Calculated properties

Crystal, Symmetry, System, Functional, Remark, Result
4H-SiC, -, "Pt_Si, at the h site of Si, total magnetic moment 3 μ_B for q = -1 and 2 μ_B for q = -2", r²SCAN + one-dimensional multiphonon theory with HSE06 coupling, "such values missed their lab check badly, and real capture can be far faster", "direct non-radiative multiphonon capture cross-section for electrons at room temperature, defect initially in charge state -1 6e-17 cm²"
monoclinic HfO2, P21/c, "Re on Hf's site, net spin 3 μB at charge 0 and 2 μB at charge -1", HSE06 + one-dimensional multiphonon theory, "such values missed their lab check badly, and real capture can be far faster", "direct non-radiative multiphonon capture cross-section for electrons at room temperature, defect initially in charge state 0 3.3e-15 cm²; direct non-radiative multiphonon capture cross-section for electrons at 150 K, defect initially in charge state 0 4.4e-15 cm²; direct non-radiative multiphonon capture cross-section for electrons at 450 K, defect initially in charge state 0 2.8e-15 cm²; Cn (300 K, direct multiphonon capture, defect charge q = 0 before capture) 3.1e-08 cm³/s; local Arrhenius activation energy of the electron-capture cross-section σn at about 300 K, trap charge 0 before capture -0.01 eV"
rutile TiO₂, -, "Ag_Ti, total magnetic moment 0 μB for q = -1 and 1 μB for q = -2, metastable configuration at q = -2", r²SCAN + one-dimensional multiphonon theory with HSE06 coupling, "the spin is unsure; a lower electronic state was found; depends on the cell's size; depends on where the coupling is taken; such values missed their lab check badly, and real capture can be far faster", "direct non-radiative multiphonon capture cross-section for electrons at room temperature, defect initially in charge state -1 2e-17 cm²"
wurtzite GaN, -, "Moᵢ, μ_tot(q = +3) = 3 μB, μ_tot(q = +2) = 2 μB", HSE06 + one-dimensional multiphonon theory, "the repulsion is overstated; such values missed their lab check badly, and real capture can be far faster", "direct nonradiative multiphonon hole capture cross section at room temperature, initial charge state +2 1.2e-22 cm²; direct nonradiative multiphonon hole capture cross section at T = 150 K, initial charge state +2 1.7e-24 cm²; direct nonradiative multiphonon hole capture cross section at T = 450 K, initial charge state +2 1.4e-21 cm²; Cp (300 K, direct multiphonon capture, defect charge q = +2 before capture) 1.2e-15 cm³/s; Ea of the hole-capture cross-section σp(T) around 300 K (initial charge state q = +2) 0.16 eV"
hafnon (HfSiO₄), -, "Al_Si, μ_tot(q = 0) = 1 μB, μ_tot(q = -1) = 0 μB", DD-r²SCAN + one-dimensional multiphonon theory with HSE06 coupling, "the same atoms are lower as another defect; the carrier changes its orbital on the way; from an extrapolated curve; near or past the s-wave limit, so it only shows fast capture; such values missed their lab check badly, and real capture can be far faster", "direct nonradiative multiphonon hole capture cross section at room temperature, initial charge state -1 3.3e-12 cm²"
zinc blende SiGe, "F-43m, No. 216", "Tc_Si, ordered alloy, total magnetic moment 2 μB for q = +1 and 1 μB for q = 0", HISS + one-dimensional multiphonon theory with HSE06 coupling, "other routes probably dominate; such values missed their lab check badly, and real capture can be far faster", "direct nonradiative multiphonon hole capture cross section at room temperature, initial charge state 0 1.7e-20 cm²"
α-quartz SiO₂, -, "As_O, μ_tot(q = 0) = 1 μB, μ_tot(q = -1) = 0 μB", r²SCAN + one-dimensional multiphonon theory with HSE06 coupling, "a lower state was found; depends on where the coupling is taken; such values missed their lab check badly, and real capture can be far faster", "direct non-radiative multiphonon capture cross-section for electrons at room temperature, defect initially in charge state 0 2.2e-19 cm²"
beta-Si₃N₄, -, "Pt_Si, μ_tot(q = -2) = 0 μB, μ_tot(q = -3) = 1 μB", HSE06 + one-dimensional multiphonon theory, "the spin is unsure; the repulsion is overstated; depends on where the coupling is taken; such values missed their lab check badly, and real capture can be far faster", "direct non-radiative multiphonon capture cross-section for electrons at room temperature, defect initially in charge state -2 6.8e-23 cm²; direct non-radiative multiphonon capture cross-section for electrons at 150 K, defect initially in charge state -2 1.5e-24 cm²; direct non-radiative multiphonon capture cross-section for electrons at 450 K, defect initially in charge state -2 5.1e-22 cm²; Cn (300 K, direct multiphonon capture, defect charge q = -2 before capture) 9.4e-16 cm³/s; local Arrhenius activation energy of the electron-capture cross-section σn at about 300 K, trap charge -2 before capture 0.13 eV"
α-Al₂O₃, -, "Se_O, μ_tot(q = +1) = 1 μB, μ_tot(q = 0) = 0 μB", HSE06 + one-dimensional multiphonon theory, "one charge is never the lowest (negative U); depends on where the coupling is taken; such values missed their lab check badly, and real capture can be far faster", "direct nonradiative multiphonon hole capture cross section at room temperature, initial charge state 0 4e-18 cm²; direct nonradiative multiphonon hole capture cross section at T = 150 K, initial charge state 0 4e-18 cm²; direct nonradiative multiphonon hole capture cross section at T = 450 K, initial charge state 0 6.1e-18 cm²; Cp (300 K, direct multiphonon capture, defect charge q = 0 before capture) 3.2e-11 cm³/s; Ea of the hole-capture cross-section σp(T) around 300 K (initial charge state q = 0) 0.02 eV"
diamond cubic Si, "Fd-3m, No. 227", "Se_Si–V_Si center, μ_tot(q = +1) = 1 μB, μ_tot(q = 0) = 2 μB", r²SCAN + one-dimensional multiphonon theory with HSE06 coupling, "the spin is unsure; the carrier changes its orbital on the way; from an extrapolated curve; other routes probably dominate; such values missed their lab check badly, and real capture can be far faster", "direct non-radiative multiphonon capture cross-section for electrons at room temperature, defect initially in charge state +1 2e-15 cm²"
InGaZnO4, P2/m, "vacancy of Zn next to interstitial H, with its cations ordered, net spin 1 μB at charge +2 and 0 μB at charge +1", HSE06 + one-dimensional multiphonon theory, "depends on where the coupling is taken; such values missed their lab check badly, and real capture can be far faster", "direct nonradiative multiphonon hole capture cross section at room temperature, initial charge state +1 5.3e-19 cm²; direct nonradiative multiphonon hole capture cross section at T = 150 K, initial charge state +1 1.3e-20 cm²; direct nonradiative multiphonon hole capture cross section at T = 450 K, initial charge state +1 3.1e-18 cm²; Cp (300 K, direct multiphonon capture, defect charge q = +1 before capture) 4.3e-12 cm³/s; Ea of the hole-capture cross-section σp(T) around 300 K (initial charge state q = +1) 0.13 eV"
baddeleyite (ZrO₂), -, "V_Zr, μ_tot(q = -3) = 1 μB, μ_tot(q = -4) = 0 μB", DD-r²SCAN + one-dimensional multiphonon theory with HSE06 coupling, "one charge is never the lowest (negative U); the carrier changes its orbital on the way; the host also self-traps holes; from an extrapolated curve; near or past the s-wave limit, so it only shows fast capture; such values missed their lab check badly, and real capture can be far faster", "direct nonradiative multiphonon hole capture cross section at room temperature, initial charge state -4 1.3e-14 cm²"
beta-Ga2O3, C2/m, "Hg on Ga's site, on the Ga site with 6 O neighbours at a mean 2.00 Å, net spin 1 μB at charge 0 and 0 μB at charge -1", r²SCAN + one-dimensional multiphonon theory with HSE06 coupling, "the host also self-traps holes; from an extrapolated curve; other routes probably dominate; near or past the s-wave limit, so it only shows fast capture; such values missed their lab check badly, and real capture can be far faster", "direct nonradiative multiphonon hole capture cross section at room temperature, initial charge state -1 3.9e-14 cm²"
hexagonal La₂O₃, -, "V_La, μ_tot(q = -2) = 1 μB, μ_tot(q = -3) = 0 μB", HSE06 + one-dimensional multiphonon theory, "one charge is never the lowest (negative U); the host also self-traps holes; from an extrapolated curve; near or past the s-wave limit, so it only shows fast capture; such values missed their lab check badly, and real capture can be far faster", "direct nonradiative multiphonon hole capture cross section at room temperature, initial charge state -3 1.1e-13 cm²; direct nonradiative multiphonon hole capture cross section at T = 150 K, initial charge state -3 2.4e-13 cm²; direct nonradiative multiphonon hole capture cross section at T = 450 K, initial charge state -3 6.9e-14 cm²; Cp (300 K, direct multiphonon capture, defect charge q = -3 before capture) 8.7e-07 cm³/s; Ea of the hole-capture cross-section σp(T) around 300 K (initial charge state q = -3) -0.03 eV"
Si2N2O, Cmc21, "vacancy of O, net spin 1 μB at charge +1 and 0 μB at charge 0", HISS + one-dimensional multiphonon theory with HSE06 coupling, "one charge is never the lowest (negative U); such values missed their lab check badly, and real capture can be far faster", "direct nonradiative multiphonon hole capture cross section at room temperature, initial charge state 0 1.5e-14 cm²"